Relaxed structures from a DFT study of interstitial Pd in B4C (Cm)

They can include metastable forms and reference structures, such as a clean host or a free molecule. Learned potentials proposed many of the starting structures, and made any amorphous part.

A periodic cell (B96C24Pd, charge -4), relaxed in r2SCAN with forces of up to 0.21 eV/Å left:
121
Lattice="-4.8622 0 8.8409 -8.7521 -5.594 -0.0004 8.7521 -5.594 0.0004" pbc="T T T"
B 0.865 -9.778 0.528
B 0.914 -7.048 0.479
B -3.486 -6.949 0.505
B 5.24 -6.904 0.475
B -3.519 -4.187 0.489
B 5.291 -4.242 0.474
B 0.922 -4.142 0.527
B 0.859 -1.431 0.543
B -0.559 -4.577 1.175
B -1.999 -3.619 1.23
B -1.98 -9.294 1.329
B -1.971 -7.505 1.327
B 2.431 -6.491 1.27
B -6.383 -4.715 1.346
B 2.414 -4.693 1.316
B -2.009 -1.857 1.325
B -0.569 -10.279 1.439
B -4.948 -7.501 1.404
B 3.819 -7.455 1.373
B -6.384 -6.521 1.374
B -0.503 -6.525 1.412
B -4.978 -3.67 1.388
B 3.835 -3.711 1.387
B -0.583 -0.903 1.442
B 1.072 -7.128 2.187
B -3.456 -6.992 2.224
B 5.303 -6.938 2.239
B -3.497 -4.174 2.211
B 5.329 -4.207 2.235
B -7.806 -4.189 2.297
B 0.976 -4.202 2.295
B 0.899 -1.474 2.33
B 1.932 -5.623 2.744
B -2.538 -8.399 2.773
B -6.908 -5.617 2.812
B -2.579 -2.731 2.783
B -4.348 -8.393 2.869
B -8.723 -5.596 2.909
C -3.472 -5.607 2.931
B -4.37 -2.778 2.868
Pd -1.374 -4.986 2.965
C 1.076 -8.446 3.092
B 0.329 -5.924 3.111
C 5.476 -5.571 3.076
C 0.979 -2.86 3.171
B 4.156 -5.571 3.586
B -0.2 -7.976 3.813
B -0.362 -3.281 3.84
B -4.528 -5.543 3.869
C -1.653 -8.414 4.065
C -5.976 -5.575 4.129
C 2.83 -5.592 4.094
C -1.702 -2.665 4.112
B -2.423 -11.153 4.421
C -5.074 -8.383 4.382
C -0.136 -6.571 4.441
C -9.438 -5.556 4.398
B -6.788 -2.8 4.398
C -5.071 -2.791 4.391
B 1.932 -2.793 4.421
B -2.768 -5.579 4.488
B -1.678 -6.994 4.846
B -1.573 -9.714 4.915
B 2.814 -4.215 4.944
B -1.547 -1.367 4.933
B 2.869 -6.965 4.952
B -5.928 -6.942 4.951
B -5.949 -4.22 4.971
B -1.633 -4.038 4.98
B -2.999 -10.258 5.85
B -4.431 -9.288 5.758
B -4.415 -7.508 5.778
B -8.789 -6.451 5.758
B -8.806 -4.645 5.755
B -0.091 -4.482 5.833
B -4.437 -3.674 5.791
B -4.376 -1.9 5.772
B -7.353 -7.443 5.859
B -3.002 -6.509 5.875
B 0.177 -6.284 5.945
B -3.067 -4.629 5.865
B -7.374 -3.652 5.865
B 1.376 -3.626 5.908
B -2.978 -0.874 5.859
B 1.474 -7.429 5.964
B -1.489 -9.725 6.678
B -10.221 -6.962 6.686
B -5.842 -6.969 6.686
B -1.442 -6.953 6.653
B -5.862 -4.2 6.713
B 2.893 -4.228 6.689
B -1.52 -4.094 6.715
B -5.744 -1.369 6.702
B -4.979 -8.402 7.208
B -9.355 -5.549 7.2
B -0.689 -5.501 7.239
B -4.941 -2.792 7.225
B -6.752 -8.374 7.329
B -11.162 -5.565 7.328
B -2.446 -5.55 7.305
B -6.726 -2.78 7.344
C -1.342 -8.342 7.486
B 1.443 -5.771 7.472
C -5.709 -5.606 7.498
C 2.956 -5.603 7.488
C -1.343 -2.708 7.534
B -2.679 -8.354 7.954
B -7.037 -5.551 8.02
B -2.672 -2.786 7.987
C -4.009 -8.424 8.475
C -8.395 -5.563 8.486
C 0.327 -5.568 8.462
C -3.999 -2.781 8.506
B -9.213 -8.38 8.823
C -7.483 -8.393 8.799
B -0.491 -8.353 8.802
C -11.905 -5.599 8.819
B -4.827 -5.612 8.808
C -3.101 -5.593 8.787
B 3.799 -5.594 8.838
C -7.519 -2.721 8.782

A periodic cell (B96C24Pd, charge -3, net moment 1 μB), relaxed in r2SCAN with forces of up to 0.17 eV/Å left:
121
Lattice="-4.8622 0 8.8409 -8.7521 -5.594 -0.0004 8.7521 -5.594 0.0004" pbc="T T T"
B -8.749 -5.598 0.022
B 0.95 -7.044 0.442
B 0.885 -9.766 0.541
B -3.476 -6.946 0.516
B 5.255 -6.921 0.483
B -3.511 -4.195 0.497
B 5.28 -4.22 0.492
B 0.933 -4.138 0.509
B 0.877 -1.446 0.557
B 2.461 -6.486 1.244
B -0.528 -4.606 1.21
B -1.984 -3.633 1.248
B -1.97 -9.295 1.338
B -1.951 -7.502 1.333
B 2.442 -4.68 1.291
B -1.993 -1.867 1.329
B -0.555 -10.283 1.443
B -4.938 -7.499 1.416
B 3.834 -7.456 1.37
B -6.374 -6.526 1.387
B -0.467 -6.523 1.368
B -6.373 -4.711 1.36
B -4.971 -3.667 1.394
B 3.843 -3.701 1.393
B -0.567 -0.906 1.448
B 1.109 -7.12 2.143
B -3.444 -6.995 2.237
B 5.317 -6.939 2.242
B -3.487 -4.173 2.221
B 5.339 -4.207 2.249
B -7.806 -4.186 2.303
B 1.016 -4.197 2.267
B 0.9 -1.482 2.341
B 1.974 -5.611 2.707
B -2.525 -8.397 2.79
B -6.921 -5.618 2.819
B -2.565 -2.735 2.789
B -4.342 -8.394 2.878
B -8.727 -5.6 2.918
C -3.493 -5.61 2.948
B -4.366 -2.773 2.872
B 0.363 -5.847 2.954
Pd -1.406 -5.024 3.024
C 1.055 -8.423 3.067
C 5.475 -5.574 3.08
C 0.979 -2.875 3.171
B 4.156 -5.575 3.593
B -0.25 -7.955 3.727
B -4.598 -5.549 3.807
B -0.353 -3.288 3.874
C -1.652 -8.435 4.102
C -6.008 -5.573 4.14
C 2.823 -5.587 4.086
C -1.698 -2.667 4.119
C -0.205 -6.494 4.224
B -2.436 -11.164 4.434
C -5.076 -8.379 4.388
B 1.924 -8.377 4.397
C -9.449 -5.566 4.407
C -5.085 -2.779 4.394
B 1.934 -2.798 4.42
B -2.784 -5.588 4.506
B -1.578 -9.739 4.93
B -1.686 -7.028 4.884
B 2.825 -6.954 4.942
B 2.809 -4.219 4.945
B -1.561 -1.373 4.944
B -5.944 -6.946 4.96
B -5.97 -4.208 4.969
B -1.647 -4.018 4.99
B -4.433 -9.285 5.762
B -4.434 -7.5 5.788
B -8.8 -6.465 5.766
B 0.03 -6.383 5.764
B -8.813 -4.662 5.76
B -0.094 -4.502 5.786
B -4.457 -3.661 5.798
B -4.421 -1.882 5.776
B -3.006 -10.264 5.863
B -7.368 -7.46 5.865
B 1.394 -7.447 5.91
B -3.031 -6.499 5.902
B -3.069 -4.622 5.882
B -7.397 -3.661 5.864
B 1.375 -3.651 5.9
B -2.998 -0.878 5.874
B -1.469 -6.98 6.636
B -1.489 -9.737 6.687
B -10.232 -6.973 6.697
B -5.858 -6.966 6.693
B 2.912 -6.952 6.699
B -5.878 -4.194 6.706
B 2.892 -4.214 6.697
B -1.513 -4.101 6.713
B -4.984 -8.396 7.213
B -9.358 -5.562 7.208
B -0.616 -5.521 7.15
B -4.988 -2.777 7.228
B -6.759 -8.374 7.335
B -11.157 -5.573 7.343
B -2.407 -5.548 7.298
B -6.77 -2.773 7.33
C -1.331 -8.348 7.488
C -5.713 -5.594 7.496
C 3.037 -5.585 7.529
C -1.344 -2.725 7.545
B -2.674 -8.381 7.933
B 1.66 -5.603 7.904
B -7.044 -5.56 8.008
B -2.682 -2.785 7.982
C -4 -8.431 8.465
C -8.395 -5.569 8.493
C 0.337 -5.565 8.456
C -4.016 -2.775 8.492
B -9.211 -8.372 8.83
C -7.481 -8.385 8.807
B -0.484 -8.359 8.804
C -11.877 -5.602 8.839
B -4.806 -5.606 8.787
C -3.07 -5.583 8.767
C -7.516 -2.74 8.784

A periodic cell (B96C24Pd, charge +1, net moment 1 μB), relaxed in r2SCAN with forces of up to 0.18 eV/Å left:
121
Lattice="-4.8622 0 8.8409 -8.7521 -5.594 -0.0004 8.7521 -5.594 0.0004" pbc="T T T"
B 0.861 -9.736 0.513
B 0.86 -7.049 0.509
B 5.244 -6.954 0.521
B -3.421 -6.931 0.496
B 5.331 -4.254 0.498
B -3.509 -4.231 0.519
B 0.775 -4.179 0.479
B 0.787 -1.42 0.481
B -1.948 -9.283 1.34
B -1.95 -7.505 1.334
B -6.324 -6.336 1.312
B 2.382 -4.852 1.313
B -6.388 -4.634 1.35
B -2.016 -3.698 1.347
B -2.012 -1.899 1.346
B -0.562 -10.266 1.425
B 3.804 -7.489 1.425
B -4.761 -7.413 1.42
B 2.366 -6.553 1.35
B -0.566 -6.516 1.425
B -0.614 -4.708 1.43
B -4.949 -3.692 1.427
B 4.003 -3.743 1.427
B -0.606 -0.887 1.433
Pd 2.199 -2.804 1.466
B -3.355 -9.83 2.286
B 0.927 -9.744 2.271
B 0.925 -7.04 2.269
B 5.307 -6.965 2.272
B -3.353 -6.946 2.287
B -3.446 -4.219 2.27
B 0.832 -4.226 2.332
B 0.839 -1.374 2.34
B -2.488 -8.388 2.8
B -6.953 -5.561 2.793
B 1.792 -5.628 2.794
B -2.588 -2.796 2.789
B -4.255 -8.384 2.918
B -8.759 -5.557 2.917
B -0.015 -5.633 2.916
B -4.371 -2.796 2.895
C 1.07 -8.391 3.092
C -3.287 -5.583 3.108
C 5.46 -5.599 3.11
C 0.976 -2.795 3.228
B -0.251 -8.391 3.616
B -4.638 -5.582 3.573
B 4.11 -5.606 3.575
B -0.361 -2.804 3.662
C -1.586 -8.39 4.109
C -5.986 -5.592 4.063
C 2.761 -5.593 4.061
C -1.7 -2.796 4.106
C -5.056 -8.387 4.383
B 1.937 -8.391 4.409
C -9.463 -5.586 4.404
B -2.434 -5.588 4.434
C -0.715 -5.6 4.404
C -5.09 -2.795 4.379
B -2.433 -0.007 4.433
B -6.81 -8.392 4.461
B -5.928 -6.951 4.933
B 2.805 -6.952 4.929
B -5.944 -4.233 4.927
B 2.825 -4.237 4.933
B -1.565 -9.754 4.956
B -1.564 -7.028 4.956
B -1.578 -4.153 4.964
B -1.575 -1.44 4.962
B -4.416 -9.293 5.75
B -4.417 -7.491 5.749
B -4.439 -3.697 5.745
B -4.439 -1.897 5.744
B 1.357 -7.478 5.837
B -8.807 -6.504 5.771
B -0.059 -6.487 5.764
B -8.811 -4.702 5.762
B -0.055 -4.686 5.77
B -7.395 -3.706 5.838
B -3.003 -10.279 5.852
B -7.369 -7.479 5.866
B -3.004 -6.499 5.856
B -3.014 -4.682 5.863
B 1.385 -3.706 5.87
B -3.014 -0.907 5.865
B -1.489 -9.766 6.697
B -5.848 -6.967 6.678
B -1.49 -7.013 6.696
B 2.872 -6.964 6.671
B -5.879 -4.221 6.668
B -1.494 -4.161 6.708
B 2.905 -4.219 6.678
B -1.492 -1.429 6.705
B -4.968 -8.39 7.19
B -9.369 -5.595 7.212
B -0.617 -5.588 7.213
B -5.031 -2.796 7.156
B -6.738 -8.391 7.317
B -11.167 -5.59 7.323
B -2.416 -5.597 7.324
B -6.805 -2.797 7.306
C -1.352 -8.389 7.513
C -5.729 -5.597 7.494
C 3.029 -5.589 7.497
C -1.338 -2.794 7.537
B -7.077 -5.562 7.941
B 1.68 -5.622 7.946
B -2.697 -8.39 7.972
B -2.673 -2.796 8.111
C -4.108 -2.794 8.409
C -4.035 -8.393 8.485
C -8.398 -5.575 8.485
C 0.356 -5.608 8.485
B -9.121 -8.39 8.793
C -7.43 -8.39 8.797
B -0.491 -8.391 8.833
C -11.901 -5.572 8.805
B -4.9 -5.621 8.827
C -3.159 -5.62 8.801
B 3.86 -5.572 8.831
C -7.515 -2.795 8.811

A periodic cell (B252C63Pd, charge +2), relaxed in r2SCAN with forces of up to 0.11 eV/Å left:
316
Lattice="1.4589 0 13.2618 -10.6971 -8.391 -4.4211 10.6971 -8.391 4.4211" pbc="T T T"
B -8.288 -9.279 -3.083
B -8.307 -7.475 -3.082
B -5.356 -9.763 -2.153
B -5.376 -7.015 -2.15
B -4.477 -11.187 -1.636
B -8.856 -8.362 -1.627
B -4.508 -5.594 -1.633
B -6.257 -11.187 -1.525
B -6.303 -5.593 -1.517
C -5.228 -8.393 -1.327
B -6.569 -8.361 -0.865
B -2.209 -11.187 -0.842
B -2.218 -5.591 -0.833
C -3.547 -11.188 -0.334
C -7.905 -8.378 -0.338
C -3.567 -5.596 -0.34
C -2.644 -13.986 -0.022
B -0.008 -11.188 0
B -4.373 -8.391 0.003
C -2.644 -8.389 -0.021
C -2.685 -2.797 -0.021
B 0.884 -15.335 0.521
B 0.866 -12.622 0.524
B -3.501 -12.548 0.527
B -3.499 -9.828 0.528
B 0.866 -9.753 0.524
B -7.811 -9.711 0.532
B -7.874 -7.02 0.525
B -3.506 -6.955 0.527
B 0.884 -7.038 0.523
B -3.585 -4.248 0.526
B 0.896 -4.166 0.524
B 0.896 -1.424 0.523
B -1.995 -14.884 1.347
B -1.995 -13.085 1.347
B 2.377 -12.087 1.343
B 2.377 -10.287 1.343
B -1.993 -9.29 1.347
B -1.995 -7.49 1.348
B 2.39 -6.506 1.34
B 2.408 -4.7 1.341
B -2.076 -3.796 1.283
B -0.562 -15.856 1.434
B -0.576 -12.096 1.434
B -6.342 -10.276 1.357
B -0.576 -10.279 1.433
B -4.933 -9.295 1.443
B -4.951 -7.482 1.436
B -6.374 -6.491 1.35
B -0.562 -6.518 1.437
B -0.595 -4.743 1.397
B -0.591 -0.851 1.4
B 0.956 -15.342 2.272
B -3.428 -12.562 2.278
B 0.941 -12.605 2.271
B 5.312 -12.563 2.27
B -3.427 -9.813 2.279
B 0.941 -9.768 2.271
B 5.312 -9.812 2.27
B -7.78 -9.744 2.289
B -7.815 -7.013 2.273
B -3.438 -6.97 2.276
B 0.955 -7.029 2.275
B 5.321 -6.969 2.271
B -3.516 -4.233 2.272
B 1.046 -4.18 2.312
B 5.341 -4.22 2.269
B 1.045 -1.405 2.307
Pd -0.707 -2.805 2.542
B -2.556 -13.986 2.793
B 1.814 -11.187 2.789
B -2.555 -8.389 2.794
B 6.19 -8.39 2.788
B 1.84 -5.617 2.796
B 0.018 -11.187 2.904
B -4.351 -8.392 2.909
B 4.394 -8.391 2.904
B 0.038 -5.607 2.904
B -2.754 -2.797 2.933
C 1.073 -13.977 3.096
C -3.304 -11.188 3.103
C 5.425 -11.187 3.088
C -7.685 -8.387 3.105
C 1.073 -8.396 3.097
C -3.334 -5.602 3.106
C 5.468 -5.591 3.094
C 1.194 -2.784 3.164
B -0.27 -13.969 3.569
B -4.642 -11.187 3.59
B 4.082 -11.187 3.566
B -9.019 -8.362 3.611
B -0.27 -8.403 3.571
B 8.478 -8.393 3.587
B -4.677 -5.602 3.579
B 4.127 -5.621 3.558
C -1.606 -13.985 4.083
C -5.988 -11.188 4.086
C 2.751 -11.188 4.087
C -1.607 -8.39 4.084
C 7.131 -8.389 4.082
C -6.011 -5.592 4.087
C 2.791 -5.606 4.084
C -1.872 -2.802 4.219
B 1.935 -13.984 4.418
C 3.668 -13.982 4.396
B -2.433 -11.188 4.423
C -0.703 -11.188 4.396
B 6.273 -11.188 4.415
B -6.807 -8.392 4.428
C -5.077 -8.391 4.397
B 1.934 -8.391 4.419
C 3.667 -8.392 4.396
B -2.459 -5.608 4.419
C -0.722 -5.599 4.377
B 6.323 -5.594 4.423
B 2.115 -2.799 4.413
C 3.767 -2.795 4.413
B 0.367 -2.742 4.643
B -1.563 -12.624 4.946
B 2.794 -12.548 4.946
B -1.564 -9.752 4.946
B 2.794 -9.827 4.946
B 7.114 -9.737 4.947
B -5.942 -6.953 4.947
B -1.566 -7.031 4.939
B 2.821 -6.964 4.947
B 7.191 -7.029 4.948
B -5.938 -9.828 4.95
B 2.877 -4.273 4.954
B -1.644 -4.155 4.963
B -0.045 -15.897 5.741
B 8.623 -10.19 5.71
B -0.048 -6.48 5.747
B -0.119 -4.655 5.698
B -0.119 -0.946 5.683
B 1.371 -14.904 5.844
B 4.292 -13.087 5.761
B -0.056 -12.088 5.765
B 5.687 -12.1 5.841
B -0.057 -10.287 5.765
B 5.687 -10.275 5.841
B -4.428 -9.295 5.765
B 4.293 -9.287 5.761
B -4.43 -7.497 5.766
B 1.369 -7.472 5.845
B 4.321 -7.492 5.772
B 1.408 -3.696 5.833
B 4.351 -3.707 5.776
B 1.424 -1.896 5.84
B 1.356 -13.084 5.852
B -3.006 -12.097 5.853
B -3.006 -10.28 5.854
B -7.381 -9.301 5.859
B 1.356 -9.292 5.852
B -7.383 -7.484 5.857
B -3.01 -6.513 5.855
B 5.746 -6.503 5.857
B -3.044 -4.707 5.873
B 5.762 -4.69 5.863
B -1.488 -12.613 6.693
B 2.867 -12.563 6.695
B -5.863 -9.814 6.698
B -1.489 -9.764 6.694
B 2.868 -9.812 6.695
B 7.182 -9.752 6.694
B -5.863 -6.967 6.694
B -1.476 -7.009 6.691
B 2.88 -6.971 6.695
B 7.26 -7.014 6.696
B -1.524 -4.174 6.71
B 2.912 -4.237 6.709
B 3.747 -13.982 7.214
B -0.616 -11.188 7.212
B -4.986 -8.392 7.212
B 3.747 -8.392 7.214
B -0.608 -5.572 7.21
B 3.765 -2.796 7.227
B 1.952 -13.989 7.324
B -2.409 -11.189 7.324
B 6.235 -11.188 7.317
B -6.779 -8.388 7.325
B 1.952 -8.387 7.324
B 10.736 -8.372 7.32
B -2.418 -5.6 7.331
B 6.345 -5.593 7.33
B 1.971 -2.796 7.344
C -1.351 -13.998 7.51
C -5.726 -11.188 7.523
C 2.997 -11.188 7.518
C -1.353 -8.381 7.512
C 7.363 -8.382 7.527
C -5.738 -5.596 7.52
C 3.009 -5.595 7.525
C -1.374 -2.798 7.521
B 1.657 -11.187 7.998
B -2.696 -8.392 7.995
B 6.02 -8.382 8
B 1.675 -5.621 8.031
C 0.323 -11.188 8.508
C -4.035 -8.392 8.5
C 4.686 -8.393 8.508
C 0.328 -5.586 8.501
B -0.492 -13.988 8.84
C 1.238 -13.987 8.816
B -4.855 -11.188 8.842
C -3.122 -11.188 8.815
C 5.569 -11.188 8.821
B -9.223 -8.383 8.829
C -7.494 -8.383 8.813
B -0.493 -8.389 8.841
C 1.237 -8.388 8.817
B 8.24 -8.38 8.837
C 9.977 -8.379 8.792
B -4.866 -5.595 8.838
C -3.132 -5.597 8.82
B 3.888 -5.592 8.849
C 5.619 -5.594 8.818
B -0.498 -2.797 8.846
C 1.234 -2.796 8.822
B 3.851 -11.188 8.851
B 0.378 -15.421 9.366
B -3.978 -12.623 9.362
B 0.378 -12.55 9.366
B 4.73 -12.624 9.372
B -3.977 -9.752 9.362
B 0.378 -9.826 9.367
B 4.73 -9.752 9.372
B 9.051 -9.84 9.383
B -3.99 -7.032 9.364
B 0.377 -6.955 9.367
B 4.754 -7.031 9.368
B 9.132 -6.955 9.357
B -3.997 -4.159 9.365
B 0.379 -4.232 9.372
B 4.759 -4.158 9.371
B 0.379 -1.362 9.371
B 1.889 -14.889 10.186
B 1.883 -13.088 10.186
B -2.469 -12.087 10.178
B 6.24 -12.091 10.191
B -2.469 -10.288 10.178
B 6.239 -10.286 10.19
B 1.884 -9.287 10.187
B 1.888 -7.486 10.187
B -2.483 -6.492 10.185
B 6.268 -6.489 10.186
B -2.488 -4.692 10.186
B 6.269 -4.69 10.186
B 1.89 -3.698 10.194
B 1.889 -1.895 10.193
B -1.064 -14.897 10.275
B -1.06 -13.081 10.272
B 3.294 -12.097 10.284
B -5.414 -10.276 10.275
B 3.294 -10.279 10.284
B -1.059 -9.295 10.273
B 7.654 -9.281 10.295
B -1.064 -7.48 10.276
B 7.688 -7.475 10.274
B -5.43 -6.499 10.271
B 3.314 -6.5 10.279
B 3.316 -4.683 10.281
B -1.067 -3.705 10.277
B -1.067 -1.888 10.277
B 0.451 -15.409 11.115
B 0.452 -12.564 11.114
B 4.813 -12.61 11.12
B 0.453 -9.811 11.115
B 4.813 -9.765 11.12
B 9.174 -9.814 11.131
B 0.451 -6.966 11.116
B 4.834 -7.017 11.116
B 9.225 -6.979 11.109
B 0.45 -4.22 11.122
B 4.835 -4.17 11.119
B 0.45 -1.373 11.122
B 1.327 -13.987 11.632
B 5.689 -11.188 11.635
B 1.327 -8.388 11.633
B 10.093 -8.418 11.628
B 5.712 -5.592 11.633
B 1.326 -2.796 11.643
B -0.468 -13.986 11.746
B -0.468 -8.39 11.747
B 3.919 -5.596 11.747
B 3.893 -11.188 11.751
B 8.281 -8.388 11.75
B -0.482 -2.797 11.751
C 0.588 -11.188 11.936
C 4.959 -8.388 11.941
C 0.584 -5.596 11.945
B 3.616 -13.977 12.415
B 7.979 -11.19 12.429
B 3.616 -8.397 12.416
B 8.003 -5.593 12.415
B 3.627 -2.796 12.41
C 2.277 -13.981 12.921
C 6.641 -11.188 12.923
C 2.278 -8.393 12.922
C 11.027 -8.4 12.919
C 6.664 -5.593 12.921
C 2.29 -2.796 12.928
C 3.183 -11.187 13.241
C 7.566 -8.389 13.24
C 3.203 -5.598 13.236
B 5.831 -8.39 13.259
B 1.475 -5.6 13.251
B 6.7 -9.826 13.786
B 6.707 -6.953 13.784
B 8.21 -9.292 14.607
B 8.214 -7.492 14.607
B 5.257 -13.078 14.692
B 5.258 -9.297 14.692
B 5.266 -7.484 14.691
B 5.283 -3.707 14.697
C 11.281 -8.388 16.365
